Simulation summary

Q: What does r2SCAN meta-GGA give for tellurium grain-boundary diffusion along the CSL Σ5 (210)[001] symmetric tilt boundary in face-centred cubic silver (remark: this method missed its lab check; may depend on the cell's width)?
A: The energy barrier for migration along [001] of the pair formed by Te on an Ag site and an Ag vacancy is 0.48 eV.